Computed values

When C10H21Br2N3 [P21] is calculated with r2SCAN+rVV10, the C 2p electron count per atom (filled states) is 2.9, the C 2p-band center vs. VBM (occupied states) is -5.03 eV, the H 1s electron count per atom (filled states) is 0.6, the H 1s-band center vs. VBM (occupied states) is -5.32 eV, the N 2p electron count per atom (filled states) is 3.2 and the N 2p-band center vs. VBM (occupied states) is -6.59 eV. We ran r2SCAN+rVV10 on C30H22Fe2N4O4 [P-1] and found that its N 2p electron count per atom (filled states) is 3.4, its N 2p-band center vs. VBM (occupied states) is -5.27 eV, its H 1s electron count per atom (filled states) is 0.7, its H 1s-band center vs. VBM (occupied states) is -7.02 eV, its Fe 3d electron count per atom (filled states) is 6.7 and its Fe 3d-band center vs. VBM (occupied states) is -0.62 eV. When V6AuSn intermetallic [Amm2] is calculated with r2SCAN meta-GGA, the V 3d electron count per atom (filled states) is 4.0, the occupied V 3d band center relative to the Fermi level is -1.65 eV, the Au 5d electron count per atom (filled states) is 9.5, the occupied Au 5d band center relative to the Fermi level is -5.39 eV, the Sn 5s electron count per atom (filled states) is 1.4 and the occupied Sn 5s band center relative to the Fermi level is -8.60 eV. When C12H6HgI2N2O2 [Cc] is calculated with r2SCAN+rVV10, the N 2p electron count per atom (filled states) is 3.5, the N 2p-band center vs. VBM (occupied states) is -4.69 eV, the H 1s electron count per atom (filled states) is 0.7, the H 1s-band center vs. VBM (occupied states) is -6.13 eV, the I 5p electron count per atom (filled states) is 5.5 and the I 5p-band center vs. VBM (occupied states) is -0.89 eV. When vanadium chromium arsenide (V3Cr3As2) [R32] is calculated with r2SCAN meta-GGA, the As 4p electron count per atom (filled states) is 3.7 and the occupied As 4p band center relative to the Fermi level is -5.56 eV. When Mn3Cr3Sn2O16 [Cm] is calculated with r2SCAN+U, the Mn 3d electron count per atom (filled states) is 4.8, the Mn 3d-band center vs. VBM (occupied states) is -4.42 eV, the Cr 3d electron count per atom (filled states) is 3.9, the Cr 3d-band center vs. VBM (occupied states) is -3.28 eV, the Sn 5s electron count per atom (filled states) is 0.6 and the Sn 5s-band center vs. VBM (occupied states) is -7.25 eV. When LaRh3Bi2 [P21/m] is calculated with r2SCAN meta-GGA, the La 5d electron count per atom (filled states) is 2.0, the occupied La 5d band center relative to the Fermi level is -2.73 eV, the La 4f electron count per atom (filled states) is 0.3, the occupied La 4f band center relative to the Fermi level is -1.80 eV, the Rh 4d electron count per atom (filled states) is 8.5 and the occupied Rh 4d band center relative to the Fermi level is -2.20 eV. When Zr3CoN [Cmcm] is calculated with r2SCAN meta-GGA, the Zr 4d electron count per atom (filled states) is 2.9, the occupied Zr 4d band center relative to the Fermi level is -2.13 eV, the Co 3d electron count per atom (filled states) is 7.8, the occupied Co 3d band center relative to the Fermi level is -2.09 eV, the N 2p electron count per atom (filled states) is 4.1 and the occupied N 2p band center relative to the Fermi level is -4.69 eV. When Mg5InSn6 [Immm] is calculated with r2SCAN meta-GGA, the In 5s electron count per atom (filled states) is 1.5, the occupied In 5s band center relative to the Fermi level is -4.71 eV, the In 5p electron count per atom (filled states) is 2.0, the occupied In 5p band center relative to the Fermi level is -4.24 eV, the Sn 5s electron count per atom (filled states) is 1.7 and the occupied Sn 5s band center relative to the Fermi level is -7.04 eV. When rhodium iridium boride (Rh5IrB4) [C2/m] is calculated with r2SCAN meta-GGA, the Rh 4d electron count per atom (filled states) is 8.1, the occupied Rh 4d band center relative to the Fermi level is -3.24 eV, the Ir 5d electron count per atom (filled states) is 7.8, the occupied Ir 5d band center relative to the Fermi level is -4.02 eV, the B 2p electron count per atom (filled states) is 2.3 and the occupied B 2p band center relative to the Fermi level is -4.82 eV. When Y12Cu6In intermetallic [Im-3] is calculated with r2SCAN meta-GGA, the In 5p electron count per atom (filled states) is 2.9 and the occupied In 5p band center relative to the Fermi level is -1.59 eV. When ZrPdZnIn intermetallic [F-43m] is calculated with r2SCAN meta-GGA, the In 5s electron count per atom (filled states) is 1.2, the occupied In 5s band center relative to the Fermi level is -7.02 eV, the In 5p electron count per atom (filled states) is 2.8 and the occupied In 5p band center relative to the Fermi level is -3.54 eV. When F3Fe2O [Amm2] is calculated with r2SCAN+U, the Fe 3d electron count per atom (filled states) is 5.9, the Fe 3d-band center vs. VBM (occupied states) is -5.27 eV, the O 2p electron count per atom (filled states) is 5.2, the O 2p-band center vs. VBM (occupied states) is -3.86 eV, the F 2p electron count per atom (filled states) is 5.7 and the F 2p-band center vs. VBM (occupied states) is -5.82 eV. We ran r2SCAN meta-GGA on NpPd5Al2 [I4/mmm] and found that its Np 6d electron count per atom (filled states) is 2.3, its occupied Np 6d band center relative to the Fermi level is -3.10 eV, its Np 5f electron count per atom (filled states) is 4.1, its occupied Np 5f band center relative to the Fermi level is -0.57 eV, its Pd 4d electron count per atom (filled states) is 9.3 and its occupied Pd 4d band center relative to the Fermi level is -3.52 eV. We ran r2SCAN+U on barium niobium tungsten oxide (Ba2NbWO6) [Fm-3m] and found that its O 2p electron count per atom (filled states) is 5.0 and its O 2p-band center vs. VBM (occupied states) is -4.64 eV. When SnGe7 [P-43m] is calculated with r2SCAN meta-GGA, the Ge 4p electron count per atom (filled states) is 2.7 and the occupied Ge 4p band center relative to the Fermi level is -3.75 eV. We ran r2SCAN+rVV10 on strontium lanthanum selenide (SrLaSe2) [R-3m] and found that its La 5d electron count per atom (filled states) is 2.1, its La 4f electron count per atom (filled states) is 0.2, its occupied La 4f band center relative to the Fermi level is -2.85 eV, its Se 4p electron count per atom (filled states) is 4.9 and its occupied Se 4p band center relative to the Fermi level is -4.26 eV. When Ca2Ge2NNi2 [C2/m] is calculated with r2SCAN meta-GGA, the N 2p electron count per atom (filled states) is 4.5 and the occupied N 2p band center relative to the Fermi level is -4.08 eV. When rhodium indium antimonide (Rh3In2Sb) [Cmcm] is calculated with r2SCAN meta-GGA, the Sb 5s electron count per atom (filled states) is 1.5, the occupied Sb 5s band center relative to the Fermi level is -10.16 eV, the Sb 5p electron count per atom (filled states) is 3.0 and the occupied Sb 5p band center relative to the Fermi level is -3.99 eV. When lanthanum indium carbide (La9In4C) [I4/m] is calculated with r2SCAN meta-GGA, the In 5p electron count per atom (filled states) is 2.2, the occupied In 5p band center relative to the Fermi level is -1.19 eV, the C 2p electron count per atom (filled states) is 3.1 and the occupied C 2p band center relative to the Fermi level is -1.83 eV. We ran r2SCAN+U on B2MnO6Ti [R-3] and found that its Mn 3d electron count per atom (filled states) is 5.1, its Mn 3d-band center vs. VBM (occupied states) is -2.12 eV, its Ti 3d electron count per atom (filled states) is 1.8, its Ti 3d-band center vs. VBM (occupied states) is -4.59 eV, its B 2p electron count per atom (filled states) is 1.0 and its B 2p-band center vs. VBM (occupied states) is -5.79 eV. When potassium indium tungstate [P-3m1] is calculated with r2SCAN meta-GGA, the W 5d electron count per atom (filled states) is 3.2, the W 5d-band center vs. VBM (occupied states) is -3.21 eV, the O 2p electron count per atom (filled states) is 4.8 and the O 2p-band center vs. VBM (occupied states) is -1.71 eV. When YCoAl2 intermetallic [Cmmm] is calculated with r2SCAN meta-GGA, the Y 4d electron count per atom (filled states) is 2.1, the occupied Y 4d band center relative to the Fermi level is -2.14 eV, the Co 3d electron count per atom (filled states) is 8.0, the occupied Co 3d band center relative to the Fermi level is -1.88 eV, the Al 3p electron count per atom (filled states) is 2.3 and the occupied Al 3p band center relative to the Fermi level is -2.74 eV. We ran r2SCAN+rVV10 on ClNTl [Immm] and found that its Cl 3p electron count per atom (filled states) is 5.4 and its Cl 3p-band center vs. VBM (occupied states) is -1.60 eV. We ran r2SCAN meta-GGA on indium protactinium tantalum oxide (In2PaTaO8) [Cmmm] and found that its Pa 5f electron count per atom (filled states) is 1.5, its Pa 5f-band center vs. VBM (occupied states) is -1.88 eV, its Ta 5d electron count per atom (filled states) is 2.3, its Ta 5d-band center vs. VBM (occupied states) is -3.51 eV, its O 2p electron count per atom (filled states) is 4.8 and its O 2p-band center vs. VBM (occupied states) is -2.23 eV. When titanium nickel germanide (TiNi15Ge4) [P4/mmm] is calculated with r2SCAN meta-GGA, the Ge 4p electron count per atom (filled states) is 3.0 and the occupied Ge 4p band center relative to the Fermi level is -4.96 eV. When Sc2Zr4Ga3N3 [C2/c] is calculated with r2SCAN meta-GGA, the Ga 4p electron count per atom (filled states) is 2.2, the occupied Ga 4p band center relative to the Fermi level is -2.17 eV, the N 2p electron count per atom (filled states) is 4.1 and the occupied N 2p band center relative to the Fermi level is -4.92 eV. We ran r2SCAN meta-GGA on In2Ga5Sn2 intermetallic [C2/m] and found that its In 5s electron count per atom (filled states) is 1.3, its occupied In 5s band center relative to the Fermi level is -4.45 eV, its In 5p electron count per atom (filled states) is 1.6, its occupied In 5p band center relative to the Fermi level is -4.16 eV, its Ga 4s electron count per atom (filled states) is 1.2 and its occupied Ga 4s band center relative to the Fermi level is -5.77 eV. We ran r2SCAN meta-GGA on Fe2Ni intermetallic [Cmcm] and found that its Fe 3d electron count per atom (filled states) is 6.7, its occupied Fe 3d band center relative to the Fermi level is -3.09 eV, its Ni 3d electron count per atom (filled states) is 8.8 and its occupied Ni 3d band center relative to the Fermi level is -2.70 eV. When MgZr2 intermetallic [I4/mmm] is calculated with r2SCAN meta-GGA, the Zr 4d electron count per atom (filled states) is 3.2 and the occupied Zr 4d band center relative to the Fermi level is -1.38 eV. We ran r2SCAN meta-GGA on ordered Ba0.75Ca0.25Ga [C2/m] and found that its Ba 5p electron count per atom (filled states) is 6.0, its occupied Ba 5p band center relative to the Fermi level is -14.07 eV, its Ga 4s electron count per atom (filled states) is 1.3, its occupied Ga 4s band center relative to the Fermi level is -5.84 eV, its Ga 4p electron count per atom (filled states) is 2.8 and its occupied Ga 4p band center relative to the Fermi level is -1.51 eV. We ran r2SCAN meta-GGA on barium nickel tin germanide (BaNiSn2Ge) [I4mm] and found that its Ba 5p electron count per atom (filled states) is 5.9, its occupied Ba 5p band center relative to the Fermi level is -13.60 eV, its Ni 3d electron count per atom (filled states) is 9.0, its occupied Ni 3d band center relative to the Fermi level is -1.90 eV, its Sn 5s electron count per atom (filled states) is 1.6 and its occupied Sn 5s band center relative to the Fermi level is -7.18 eV.